DFT results

| Compound | Symmetry | System | Functional | Remark | Highest stable charge [e] | Lowest stable charge [e] |
|---|---|---|---|---|---|---|
| ordered In0.25Al0.75As | P-43m | hydrogen interstitial defect, ordered alloy | r2SCAN with HSE06 band edges | a lower state may be missing | 1 | -1 |